Computed values

Ge(100) (2×1) reconstructed surface with every dimer atom capped by one H, MoCl5 adsorbed, simulation cell cross-section 1.28 nm²
functional: transition-state theory on optB88-vdW//r2SCAN+rVV10
remark: not checked against measurements; an electron probably moves on adsorption
Arrhenius activation energy of molecular desorption (250 °C): 0.96 eV
log10 of the rate constant of molecular desorption in s⁻¹ (150 °C): 5.4
log10 of the rate constant of molecular desorption in s⁻¹ (250 °C): 7.6
log10 of the rate constant of molecular desorption in s⁻¹ (350 °C): 9.1
log10 of the rate constant of molecular desorption in s⁻¹ (450 °C): 10.1

bare Pt(111), H2O adsorbed on a full inhibitor layer of acetylacetone (enol) (bound by Hacac → C5H7O2* + ½ H2; 2.4 per nm²), 1.67 nm² cell
functional: transition-state theory on r2SCAN+rVV10
remark: this method missed its lab check on layers' densities and losses
Arrhenius activation energy of molecular desorption (250 °C): 0.36 eV
log10 of the prefactor of molecular desorption in s⁻¹ (250 °C): 15.4
log10 of the rate constant of molecular desorption in s⁻¹ (150 °C): 11.2
log10 of the rate constant of molecular desorption in s⁻¹ (250 °C): 12.0
log10 of the rate constant of molecular desorption in s⁻¹ (350 °C): 12.5
log10 of the rate constant of molecular desorption in s⁻¹ (450 °C): 12.9

a-HfO2 with a surface OH coverage of 6.7 per nm², GaCl3 adsorbed on a full inhibitor layer of (dimethylamino)trimethylsilane (bound by SiMe3(NMe2) + H* → SiC3H9* + C2H7N; 2.5 per nm²), simulation cell cross-section 1.19 nm²
functional: transition-state theory on HSE06-D3(BJ)//r2SCAN+rVV10
remark: not checked against measurements; one patch of a glass that a learned potential made; with estimated vibrations
Arrhenius activation energy of molecular desorption (250 °C): 2.01 eV
log10 of the rate constant of molecular desorption in s⁻¹ (150 °C): -5.8
log10 of the rate constant of molecular desorption in s⁻¹ (250 °C): -1.2
log10 of the rate constant of molecular desorption in s⁻¹ (350 °C): 1.9

bare W(110), tricarbonyl(cycloheptatriene)molybdenum adsorbed on a full inhibitor layer of aniline (bound by aniline → C6H6N* + ½ H2; 2.7 per nm²), less one molecule per cell,, 1.48 nm² cell
functional: transition-state theory on optB88-vdW//r2SCAN+rVV10
remark: not checked against measurements; with estimated vibrations
Arrhenius activation energy of molecular desorption (250 °C): 1.39 eV
log10 of the rate constant of molecular desorption in s⁻¹ (150 °C): 5.1
log10 of the rate constant of molecular desorption in s⁻¹ (250 °C): 8.3
log10 of the rate constant of molecular desorption in s⁻¹ (350 °C): 10.4

Si(100)-(2×1), with one OH and one H on each dimer, and every OH on the same side of the row, RuO4 adsorbed, 1.18 nm² cell
functional: transition-state theory on r2SCAN+rVV10
remark: not checked against measurements; a lower, reacted state exists; an electron probably moves on adsorption
Arrhenius activation energy of molecular desorption (250 °C): 0.80 eV
log10 of the prefactor of molecular desorption in s⁻¹ (250 °C): 16.1
log10 of the rate constant of molecular desorption in s⁻¹ (150 °C): 6.5
log10 of the rate constant of molecular desorption in s⁻¹ (250 °C): 8.4
log10 of the rate constant of molecular desorption in s⁻¹ (350 °C): 9.6
log10 of the rate constant of molecular desorption in s⁻¹ (450 °C): 10.5

amorphous MoO3 with 4.1 OH/nm² (model of the native oxide on Mo), tricarbonyl(trimethylenemethane)ruthenium adsorbed on a full inhibitor layer of ethanol (bound by EtOH + OH* → C2H5O* + H2O; 3.4 per nm²), less one molecule per cell,, simulation cell cross-section 1.46 nm²
functional: transition-state theory on HSE06-D3(BJ)//r2SCAN+rVV10
remark: not checked against measurements; one patch of a glass that a learned potential made; with estimated vibrations
Arrhenius activation energy of molecular desorption (250 °C): 0.68 eV
log10 of the rate constant of molecular desorption in s⁻¹ (150 °C): 9.5
log10 of the rate constant of molecular desorption in s⁻¹ (250 °C): 11.0
log10 of the rate constant of molecular desorption in s⁻¹ (350 °C): 12.1

clean TiN(100) surface, MoCl5 adsorbed on a full inhibitor layer of isopropanol (bound by iPrOH → C3H7O* + ½ H2; 5.0 per nm²), simulation cell cross-section 1.78 nm²
functional: transition-state theory on r2SCAN+rVV10
remark: not checked against measurements; each molecule is taken to wait as the bound ion; the adsorbed precursor is ionized, so this holds only at about one per cell; with estimated vibrations
Arrhenius activation energy of molecular desorption (400 °C): 2.00 eV
log10 of the prefactor of molecular desorption in s⁻¹ (400 °C): 16.8
log10 of the rate constant of molecular desorption in s⁻¹ (250 °C): -2.5
log10 of the rate constant of molecular desorption in s⁻¹ (400 °C): 1.9
log10 of the rate constant of molecular desorption in s⁻¹ (550 °C): 4.6

α-cristobalite SiO2(101) surface with a single-silanol density of 4.9 nm⁻², methoxo(methyl)bis(methylcyclopentadienyl)hafnium adsorbed, simulation cell cross-section 1.63 nm²
functional: transition-state theory on optB88-vdW//r2SCAN+rVV10
remark: not checked against measurements
Arrhenius activation energy of molecular desorption (250 °C): 1.21 eV
log10 of the rate constant of molecular desorption in s⁻¹ (150 °C): 5.1
log10 of the rate constant of molecular desorption in s⁻¹ (250 °C): 7.9
log10 of the rate constant of molecular desorption in s⁻¹ (350 °C): 9.8
log10 of the rate constant of molecular desorption in s⁻¹ (450 °C): 11.1

AlN(0001), with NH2 on three in four of the top Al atoms and NH3 on the rest, carrying the product of N-H* + RuCp2 → N-Ru(C5H5)* + CpH, H2 adsorbed, 1.00 nm² cell
functional: transition-state theory on optB88-vdW//r2SCAN+rVV10
remark: not checked against measurements; the polar slab has an unscreened field; the reference surface relaxed to a lower form
Arrhenius activation energy of molecular desorption (250 °C): 0.01 eV
log10 of the rate constant of molecular desorption in s⁻¹ (150 °C): 12.5
log10 of the rate constant of molecular desorption in s⁻¹ (250 °C): 12.5
log10 of the rate constant of molecular desorption in s⁻¹ (350 °C): 12.5
log10 of the rate constant of molecular desorption in s⁻¹ (450 °C): 12.5

bare Cu(111), (2,4-dimethylpentadienyl)(ethylcyclopentadienyl)ruthenium adsorbed on a full inhibitor layer of 3-hexyne (bound by hexyne → C6H9* + ½ H2; 2.7 per nm²), less one molecule per cell,, 1.48 nm² cell
functional: transition-state theory on rev-vdW-DF2//r2SCAN+rVV10
remark: not checked against measurements; with estimated vibrations
Arrhenius activation energy of molecular desorption (250 °C): 0.71 eV
log10 of the rate constant of molecular desorption in s⁻¹ (150 °C): 10.5
log10 of the rate constant of molecular desorption in s⁻¹ (250 °C): 12.1

clean Mo(110), MoO2Cl2 adsorbed on a full inhibitor layer of octylphosphonic acid (bound by OctPO3H2 → PC8H18O3* + ½ H2; 5.9 per nm²), less one molecule per cell,, simulation cell cross-section 1.54 nm²
functional: transition-state theory on optB88-vdW//r2SCAN+rVV10
remark: not checked against measurements; it binds more strongly between the inhibitors; the reference layer relaxed to a lower form; with estimated vibrations
Arrhenius activation energy of molecular desorption (400 °C): 0.84 eV
log10 of the rate constant of molecular desorption in s⁻¹ (250 °C): 8.3
log10 of the rate constant of molecular desorption in s⁻¹ (400 °C): 10.2
log10 of the rate constant of molecular desorption in s⁻¹ (550 °C): 11.3

0.25 ML O(hcp)/Ru(0001) in the (2×2) phase, tetrakis(dimethylamido)hafnium adsorbed on a full inhibitor layer of aniline (bound by aniline → C6H6N* + ½ H2; 4.0 per nm²), less one molecule per cell,, simulation cell cross-section 1.76 nm²
functional: transition-state theory on r2SCAN+rVV10
remark: not checked against measurements; with estimated vibrations
Arrhenius activation energy of molecular desorption (250 °C): 1.07 eV
log10 of the prefactor of molecular desorption in s⁻¹ (250 °C): 19.1
log10 of the rate constant of molecular desorption in s⁻¹ (150 °C): 6.3
log10 of the rate constant of molecular desorption in s⁻¹ (250 °C): 8.8
log10 of the rate constant of molecular desorption in s⁻¹ (350 °C): 10.4